Simulation summary

With r²SCAN, we obtain for bulk self-diffusion of tungsten (remark: this method missed its lab check) a migration barrier of the W vacancy of 1.92 eV and a migration barrier of the W self-interstitial of 0.00 eV.